Calculated properties

β-silicon nitride [No. 176], P–P defect pair (PSi–PSi), overall spin moment 0 μB when the defect charge is 0, 1 μB when it is -1
functional: DFT (r2SCAN)
remark: it has rearranged away from the named sites; one charge is never the lowest (negative U); from an extrapolated curve; such barriers missed their lab check, and real ones can be far lower
classical capture barrier from the configuration-coordinate curves (electron capture at charge 0): 0.11 eV
Marcus capture barrier (electron capture at charge 0): 0.11 eV
Marcus capture barrier (hole capture at charge -1): 0.80 eV

rutile GeO2 [P42/mnm], Ru on Ge's site, with the pure elements as reservoirs
functional: r2SCAN with HSE06 band edges
remark: not checked against measurements
formation energy with Fermi level in mid gap: 2.22 eV
most stable charge with Fermi level in mid gap: 0.00 e

amorphous Ga-Zn-O with Ga:Zn = 5:1, O atom (bonded to 3 Ga at 1.91 to 1.98 Å), pristine, quenched model 8
functional: HSE06 on r2SCAN geometries
remark: such values missed their lab check; a learned potential made the glass
quadrupole coupling C_Q of ¹⁷O: 6.06 MHz

Si dangling bond back-bonded to three C atoms near the interface of SiO2 on the polar (0001) and (000-1) faces of 4H-SiC, 0.8 Å into the 4H-SiC from interface 1, the Si face, (0001), of 4H-SiC against SiO2, total charge 0, reaction: Si• + H2 → Si-H + H
functional: RPBE
remark: one path at one site in one model; the same calculation in HSE06 missed its lab check
reaction energy from separated reactants to separated products: 1.21 eV

gaseous As(NEtMe)2(OH), name: bis(ethylmethylamino)(hydroxy)arsine
functional: binary-encounter-Bethe (BEB) theory on Hartree-Fock orbitals with an ωB97M-V threshold
remark: not checked against measurements
total electron-impact ionization cross section at 8 eV: 0.00540 Å²
total electron-impact ionization cross section at 10 eV: 0.442 Å²
total electron-impact ionization cross section at 12 eV: 1.13 Å²
total electron-impact ionization cross section at 15 eV: 2.95 Å²
total electron-impact ionization cross section at 20 eV: 8.08 Å²
total electron-impact ionization cross section at 30 eV: 16.2 Å²

4H-silicon carbide, substitutional Sr impurity at the Si site (SrSi), 4H structure, k site of the Si sublattice, defect charge -2
functional: PBEsol (partly with r2SCAN force constants) + T-matrix
remark: not checked against measurements; the defect's scattering is probably a little low; a charged defect's resonance can depend on the cell's size; from a small supercell, whose images affect the defect strongly
lowest resonant phonon-scattering frequency (sharp or broad, from the scattering phase shifts): 3.0 THz

aq. reaction producing GeH(ONH2)(SiH3)2 + SiH4 from NH2OH + GeH(SiH3)3, undissociated species, c = 1 mol/L, pure H2O as implicit solvent only
functional: PBE0-D3(BJ)/SMD//B3LYP-D4
remark: checked against only a few measurements
Gibbs energy of reaction at 25 °C: 27.6 kJ/mol

zircon (ZrSiO4), F–vacancy defect pair (FO–VO), charge -2, spin 1/2, about Cs symmetry, nucleus: Zr with 7 O at 2.23 to 2.79 Å and 1 Si at 2.52 Å, with the most spin
functional: PBEsol on HSE06 geometries
net spin on the atom (in its Voronoi cell): 0.445 electrons

diamond cubic silicon [No. 227], Al–Cr defect pair (Al_Si–Cr_i), charge +1, Cs but nearly C3v symmetry, atom: the defect's Al, with 4 Si and 1 Cr as neighbours
functional: PBEsol at r2SCAN's lattice
single-atom (Einstein) wavenumber (stiffest axis, with all other atoms held, 64-site cell, one k-point): 425 cm-1

ferroelectric Pca2_1 Hf0.5Zr0.5O2(001) film sandwiched between W(110) electrodes under short-circuit conditions, thickness 8 cation planes, ordered alloy, bcc W electrodes strained onto the film, abrupt single-domain, P with respect to cubic fluorite, top interface with its first electrode layer replaced by Ru, P directed toward the top
functional: TASK on r2SCAN+rVV10 geometries
remark: not checked against measurements; an electrode reconstructed
out-of-plane electric field in the film (negative if it opposes the polarization): 5.2 MV/cm

amorphous In-Zn oxide (In:Zn = 2:1), O atom (bonded to 4 In; 3.16 Å from the defect) at interstitial H (charge +1; as a hydroxyl; nearest metals Zn at 2.4 Å, In at 2.5 Å, Zn at 2.5 Å, In at 2.9 Å and Zn at 3.1 Å)
functional: DFT (r2SCAN)
remark: such values missed their lab check; a learned potential made the glass
quadrupole coupling C_Q of ¹⁷O: -1.69 MHz
field-gradient asymmetry η: 0.31

ordered Hf0.5Zr0.5O2 [No. 7], Ga–N defect pair (GaHf–NO), ordered phase of the alloy, minimum-energy defect configuration at each q
functional: DFT (r2SCAN)
remark: not checked against measurements
relaxation volume (charge +1, Fermi level at the valence band top): 3.4 Å³
relaxation volume (charge +1, Fermi level at the conduction band bottom): 5.5 Å³

wurtzite CdS [P63mc], Pd on Cd's site
functional: DD-RSH-CAM
remark: less sure for a partly filled d or f shell
transition level above valence band (+1/0): 0.65 eV
transition level below conduction band (+1/0): 2.16 eV
transition level above valence band (0/-1): 1.88 eV
transition level below conduction band (0/-1): 0.93 eV

gallium antimonide [No. 216], Si substituting for Ga at the Sb core of a 30° Shockley partial, Burgers vector 1/6⟨112⟩, line along ⟨110⟩, glide plane (111), core structure: glide set, with its core atoms paired along the line, one defect per 17.3 Å of line
functional: HSE06 on r2SCAN geometries
remark: not checked against measurements; an electronic state is unsure
most stable charge state (at the core, Fermi level at mid-gap): 1 e
most stable charge state (in the bulk, Fermi level at mid-gap): 1 e

hydroxyl-terminated α-Al2O3(0001), 15.3 bridging OH per nm², reaction O-H* + Ni(iPr-amd)2 → O-Ni(iPr-amd)* + HiPr-amd (first ligand exchange; iPr-amd = N,N'-diisopropylacetamidinato), surface cell area 1.37 nm²
functional: HSE06-D3(BJ)//r2SCAN+rVV10
remark: r2SCAN+rVV10 missed its lab check on barriers; a higher saddle may lie on the way; a spin crossing wasn't calculated; the path ends above the lowest product, and the step's own rise may be far lower
overall barrier (largest rise from any state to a later one, desorption included): 1.21 eV

amorphous In-Ga-Zn oxide (In:Ga:Zn = 3:1:1), In atom (with a share of the trapped electrons; neighbours O at 2.14, 2.27, 2.28, 2.37 and 2.38 Å; nearest metal Zn at 2.76 Å; 1.83 Å from the defect) at an O vacancy (charge 0; the missing O was bonded to 2 In and 2 Zn; nearest metals Zn at 1.6 Å, Zn at 1.8 Å, In at 1.8 Å, In at 2.5 Å and Zn at 3.7 Å)
functional: r2SCAN ΔSCF
remark: not checked against measurements; a learned potential made the glass
core-level In 3d binding-energy shift (relative to its element's mean in the defect-free film): -0.14 eV

reaction Ni(CH2CHCH2)(Cp)* + H* → Ni(CH2CHCH2)* + CpH* on Si-terminated NiSi2(111) precovered with 5.2 H per nm², 1.15 nm² surface supercell
functional: rev-vdW-DF2
remark: this method missed its lab check on clean surfaces' barriers; the barrier may be too high, as the path starts above the reactants' lowest state; the barrier may be too low, as DFT didn't follow the whole path; a lower path may have been missed; DFT didn't follow the whole path
activation barrier from the separately adsorbed reactants: 1.15 eV

amorphous SnO2 network, reaction Sn-O + HBr → Sn-Br + H-O of one molecule with one Sn-O bond, for one representative 2.05 Å Sn–O bond, attacked Sn coordinated by 6 O, leaving O by 3 Sn, at 102° and 130° to the breaking bond
functional: r2SCAN+rVV10
remark: barely checked against measurements; a learned potential made the glass; other bonds change too; probably about 0.2 eV too low, to judge by coupled cluster on molecules; the search is unsure in glasses with a metal
activation barrier (from the molecule's lowest state beside the bond): 0.08 eV

cubic BAs [F-43m], Sb on B's site, in its lowest form at each charge
functional: DD-r2SCAN
remark: not checked against measurements
transition level above valence band (+1/0): 1.33 eV
pressure coefficient of the transition level's height above the valence band (+1/0): -3 meV/GPa
pressure coefficient of the transition level's depth below the conduction band (+1/0): -3 meV/GPa

perovskite-phase BaZrO3 with Hf occupying 2 of the Zr sites in 8 formula units, one quasi-random cell, stress-free, space group Cmcm, pseudocubic axes a ≤ b ≤ c
functional: r2SCAN+rVV10
remark: this method missed its lab check; its symmetry isn't settled
soft-mode frequency along a: 109 cm-1
soft-mode frequency along b: 109 cm-1
soft-mode frequency along c: 115 cm-1
soft-mode share of the ionic permittivity along a: 0.11
soft-mode share of the ionic permittivity along b: 0.11
soft-mode share of the ionic permittivity along c: 0.41

diffusion of the pair of substitutional S and a vacancy on Si sites along the (211) twin boundary in C11b MoSi2
functional: RPBE
remark: not checked against measurements
segregation energy from the same defect in bulk MoSi2 (negative if bound): -1.26 eV

diffusion of the pair of substitutional S and a vacancy on Al sites along the Σ5 (310)[001] symmetric tilt grain boundary in θ-CuAl2
functional: DFT (PBEsol)
remark: not checked against measurements; a path might leave an antisite behind
migration barrier (along [1-30]): 2.44 eV
migration barrier in the easiest direction minus the bulk's: 0.67 eV
migration barrier in the easiest direction minus the bulk's, plus the segregation energy: -0.87 eV

titanium disilicide [No. 63], N at a vacancy trap on the Ti sublattice, N coordinated by 3 Si and 1 Ti, vacancy formation energy included, N referenced to N2 gas and removed Ti to elemental Ti
functional: PBEsol on rescaled r2SCAN geometries
remark: not checked against measurements
solution energy (without zero-point energy): 2.99 eV
solution energy (with zero-point energy from r2SCAN): 3.03 eV

amorphous In-Ga-Zn oxide (In:Ga:Zn = 2:1:3), O atom (bonded to 3 In and 1 Zn; 3.27 Å from the defect) at interstitial H (charge -1; as a hydroxyl; nearest metals Zn at 2.6 Å, Zn at 2.6 Å, In at 2.6 Å, In at 2.8 Å and In at 2.8 Å)
functional: DFT (r2SCAN)
remark: not checked against measurements; a learned potential made the glass; it may ionize in a larger cell; metals trap two of the electrons, and in HSE06 such forms are almost never as stable as charge +1; includes a lasting rearrangement of the glass; without the cell's charged background, about 0.2 eV higher per unit of positive charge; with the core hole its sign may differ
initial-state O 1s binding-energy shift (relative to its element's mean in the defect-free film): 0.18 eV
initial-state O 1s binding-energy shift (relative to the same atom without the defect): 0.12 eV